Simulation summary

Sc4MgRu6As6 (Im-3m) / r2SCAN (remark: the magnetic order is undecided) / magnetic moment 0.06 μB per atom
InIrCa<sub>4</sub> (F-43m) / PBEsol / formation energy -0.33 eV per atom
Ta<sub>16</sub>GeS<sub>3</sub> (P4mm) / a learned potential, on a structure that the potential relaxed and DFT didn't / volume by a learned potential, on a structure that it relaxed and DFT didn't 17.34 Å³ per atom / formation energy by a learned potential, on a structure that it relaxed and DFT didn't -0.324 eV per atom / energy above rivals by a learned potential, on a structure that it relaxed and DFT didn't 92 meV per atom
HfSc<sub>2</sub>CO<sub>2</sub> (P6<sub>3</sub>/mmc) / LDA / formation energy -2.36 eV per atom
Ga<sub>2</sub>V<sub>4</sub>C<sub>3</sub> (P6<sub>3</sub>/mmc), (0001) surface plane / r2SCAN (remark: on (0001), with the saddle 0.01 eV below the gas) / barrier to splitting gaseous H2O in r2SCAN 0.00 eV
In<sub>3</sub>Pt<sub>5</sub> (Cmmm), neutral Pt vacancy (V<sub>Pt</sub>) / r2SCAN / change of the net moment by a vacancy 0.00 μB
SnGe2 (Imma), (013) surface / r2SCAN / surface energy 0.74 J/m²
CdCa<sub>3</sub>Se<sub>4</sub> (I4/mmm) / r²SCAN+rVV10 / density 4.55 g/cm³ / energy above competing phases 36 meV/atom / cohesive energy 4.25 eV/atom